Computed values

Compound	Symmetry	Functional	Result
Al5 Hf1 Mn2	I4/mmm	DFT (r2SCAN)	interband part of Im ε(ω) at a photon energy of 0.5 eV 52; interband part of Im ε(ω) at a photon energy of 0.75 eV 34; interband part of Im ε(ω) at a photon energy of 1 eV 33; interband part of Im ε(ω) at a photon energy of 1.25 eV 36; interband part of Im ε(ω) at a photon energy of 1.5 eV 26; interband part of Im ε(ω) at a photon energy of 2 eV 25
La4AuZn3	P4/mmm	DFT (r2SCAN)	interband part of Im ε(ω) at a photon energy of 3 eV 7.0; interband part of Im ε(ω) at a photon energy of 5 eV 7.8
Ir1 Sc1 Ti1	Pnma	DFT (r2SCAN)	interband part of Im ε(ω) at a photon energy of 3 eV 17; interband part of Im ε(ω) at a photon energy of 5 eV 11
C1 Hf1 N3 Ti3	Pm-3m	DFT (r2SCAN)	interband part of Im ε(ω) at a photon energy of 0.5 eV 56; interband part of Im ε(ω) at a photon energy of 0.75 eV 14; interband part of Im ε(ω) at a photon energy of 1 eV 7.6; interband part of Im ε(ω) at a photon energy of 1.25 eV 5.3; interband part of Im ε(ω) at a photon energy of 1.5 eV 4.5; interband part of Im ε(ω) at a photon energy of 2 eV 4.3
Cu9 Pd2 Rh1	P4/mmm	DFT (r2SCAN)	interband part of Im ε(ω) at a photon energy of 3 eV 11; interband part of Im ε(ω) at a photon energy of 5 eV 5.9
Ag4 Al3	P-1	DFT (r2SCAN)	interband part of Im ε(ω) at a photon energy of 0.5 eV 61; interband part of Im ε(ω) at a photon energy of 0.75 eV 58; interband part of Im ε(ω) at a photon energy of 1 eV 46; interband part of Im ε(ω) at a photon energy of 1.25 eV 37; interband part of Im ε(ω) at a photon energy of 1.5 eV 32; interband part of Im ε(ω) at a photon energy of 2 eV 20
Au1 Bi1 Sr1	P63/mmc	r2SCAN+rVV10	interband part of Im ε(ω) at a photon energy of 3 eV 11; interband part of Im ε(ω) at a photon energy of 5 eV 6.0
Ca1 Ga4 Sc3	P4/mmm	DFT (r2SCAN)	interband part of Im ε(ω) at a photon energy of 0.5 eV 7.1; interband part of Im ε(ω) at a photon energy of 0.75 eV 14; interband part of Im ε(ω) at a photon energy of 1 eV 26; interband part of Im ε(ω) at a photon energy of 1.25 eV 31; interband part of Im ε(ω) at a photon energy of 1.5 eV 30; interband part of Im ε(ω) at a photon energy of 2 eV 24
CuNiRhS4	Imma	DFT (r2SCAN)	interband part of Im ε(ω) at a photon energy of 3 eV 15; interband part of Im ε(ω) at a photon energy of 5 eV 5.9
Hf1 Ni1 Si2 Ta1	C2/m	DFT (r2SCAN)	interband part of Im ε(ω) at a photon energy of 0.5 eV 56; interband part of Im ε(ω) at a photon energy of 0.75 eV 30; interband part of Im ε(ω) at a photon energy of 1 eV 23; interband part of Im ε(ω) at a photon energy of 1.25 eV 24; interband part of Im ε(ω) at a photon energy of 1.5 eV 24; interband part of Im ε(ω) at a photon energy of 2 eV 20
Ca2 Pd1 Zn16	R3m	DFT (r2SCAN)	interband part of Im ε(ω) at a photon energy of 0.5 eV 153; interband part of Im ε(ω) at a photon energy of 0.75 eV 81; interband part of Im ε(ω) at a photon energy of 1 eV 55; interband part of Im ε(ω) at a photon energy of 1.25 eV 35; interband part of Im ε(ω) at a photon energy of 1.5 eV 28; interband part of Im ε(ω) at a photon energy of 2 eV 20
Ga3 Ge2 Pd1 Sr3	P-62m	DFT (r2SCAN)	interband part of Im ε(ω) at a photon energy of 0.5 eV 19; interband part of Im ε(ω) at a photon energy of 0.75 eV 14; interband part of Im ε(ω) at a photon energy of 1 eV 23; interband part of Im ε(ω) at a photon energy of 1.25 eV 34; interband part of Im ε(ω) at a photon energy of 1.5 eV 32; interband part of Im ε(ω) at a photon energy of 2 eV 24
Hf2 Ni1 Pt5	Pbam	DFT (r2SCAN)	interband part of Im ε(ω) at a photon energy of 3 eV 30; interband part of Im ε(ω) at a photon energy of 5 eV 11
As2 Au3 Na2 Tl1	R-3m	DFT (r2SCAN)	interband part of Im ε(ω) at a photon energy of 3 eV 14; interband part of Im ε(ω) at a photon energy of 5 eV 7.3
Ca3 Sn3 Zn2	Cmcm	DFT (r2SCAN)	interband part of Im ε(ω) at a photon energy of 3 eV 16; interband part of Im ε(ω) at a photon energy of 5 eV 5.3
C3 Hf4 P1	R-3m	DFT (r2SCAN)	interband part of Im ε(ω) at a photon energy of 0.5 eV 1.3; interband part of Im ε(ω) at a photon energy of 0.75 eV 6.1; interband part of Im ε(ω) at a photon energy of 1 eV 11; interband part of Im ε(ω) at a photon energy of 1.25 eV 23; interband part of Im ε(ω) at a photon energy of 1.5 eV 26; interband part of Im ε(ω) at a photon energy of 2 eV 12
AuSn3P	P21/m	r2SCAN+rVV10	interband part of Im ε(ω) at a photon energy of 3 eV 15; interband part of Im ε(ω) at a photon energy of 5 eV 6.7
LaSn2Te4	Cmcm	r2SCAN+rVV10	interband part of Im ε(ω) at a photon energy of 0.5 eV 10; interband part of Im ε(ω) at a photon energy of 0.75 eV 4.0; interband part of Im ε(ω) at a photon energy of 1 eV 2.5; interband part of Im ε(ω) at a photon energy of 1.25 eV 4.6; interband part of Im ε(ω) at a photon energy of 1.5 eV 6.7; interband part of Im ε(ω) at a photon energy of 2 eV 20
Au1 Cr1 Rh2	P4/mmm	DFT (r2SCAN)	interband part of Im ε(ω) at a photon energy of 3 eV 17; interband part of Im ε(ω) at a photon energy of 5 eV 5.3
Y2Rh3Pt	R-3m	DFT (r2SCAN)	interband part of Im ε(ω) at a photon energy of 0.5 eV 75; interband part of Im ε(ω) at a photon energy of 0.75 eV 58; interband part of Im ε(ω) at a photon energy of 1 eV 54; interband part of Im ε(ω) at a photon energy of 1.25 eV 44; interband part of Im ε(ω) at a photon energy of 1.5 eV 39; interband part of Im ε(ω) at a photon energy of 2 eV 26
ψ-Au3In2	-	DFT (r2SCAN)	interband part of Im ε(ω) at a photon energy of 3 eV 7.5; interband part of Im ε(ω) at a photon energy of 5 eV 3.6
Ni3Ga2Al	P-3m1	DFT (r2SCAN)	interband part of Im ε(ω) at a photon energy of 0.5 eV 3.7; interband part of Im ε(ω) at a photon energy of 0.75 eV 1.4; interband part of Im ε(ω) at a photon energy of 1 eV 1.4; interband part of Im ε(ω) at a photon energy of 1.25 eV 3.3; interband part of Im ε(ω) at a photon energy of 1.5 eV 4.2; interband part of Im ε(ω) at a photon energy of 2 eV 6.7
S1 Se1 Te1 Zr1	P21/m	r2SCAN+rVV10	interband part of Im ε(ω) at a photon energy of 0.5 eV 0.74; interband part of Im ε(ω) at a photon energy of 0.75 eV 2.7; interband part of Im ε(ω) at a photon energy of 1 eV 5.9; interband part of Im ε(ω) at a photon energy of 1.25 eV 9.5; interband part of Im ε(ω) at a photon energy of 1.5 eV 16; interband part of Im ε(ω) at a photon energy of 2 eV 11
ScRh2Ga3	Cmcm	DFT (r2SCAN)	interband part of Im ε(ω) at a photon energy of 3 eV 12; interband part of Im ε(ω) at a photon energy of 5 eV 9.4
Ca2Pd4GeAs3	P-4m2	DFT (r2SCAN)	interband part of Im ε(ω) at a photon energy of 3 eV 5.5; interband part of Im ε(ω) at a photon energy of 5 eV 6.5
SrAu2Al	Pnma	DFT (r2SCAN)	interband part of Im ε(ω) at a photon energy of 3 eV 8.8; interband part of Im ε(ω) at a photon energy of 5 eV 5.1
Al3 Os1 U2	P63/mmc	DFT (r2SCAN)	interband part of Im ε(ω) at a photon energy of 3 eV 17; interband part of Im ε(ω) at a photon energy of 5 eV 9.7
GdFeSi	P4/nmm	DFT (r2SCAN)	interband part of Im ε(ω) at a photon energy of 0.5 eV 25; interband part of Im ε(ω) at a photon energy of 0.75 eV 25; interband part of Im ε(ω) at a photon energy of 1 eV 27; interband part of Im ε(ω) at a photon energy of 1.25 eV 24; interband part of Im ε(ω) at a photon energy of 1.5 eV 22; interband part of Im ε(ω) at a photon energy of 2 eV 15
As2 Ni7 Ta1	I4/mmm	DFT (r2SCAN)	interband part of Im ε(ω) at a photon energy of 3 eV 13; interband part of Im ε(ω) at a photon energy of 5 eV 6.4
Li2 Sn1 Zn1	Fm-3m	DFT (r2SCAN)	interband part of Im ε(ω) at a photon energy of 0.5 eV 41; interband part of Im ε(ω) at a photon energy of 0.75 eV 22; interband part of Im ε(ω) at a photon energy of 1 eV 23; interband part of Im ε(ω) at a photon energy of 1.25 eV 14; interband part of Im ε(ω) at a photon energy of 1.5 eV 13; interband part of Im ε(ω) at a photon energy of 2 eV 50
In13 Pd6 Yb2	C2/m	DFT (r2SCAN)	interband part of Im ε(ω) at a photon energy of 3 eV 10; interband part of Im ε(ω) at a photon energy of 5 eV 5.9
SrCaZn2Si2	P-3m1	DFT (r2SCAN)	interband part of Im ε(ω) at a photon energy of 3 eV 8.9; interband part of Im ε(ω) at a photon energy of 5 eV 7.6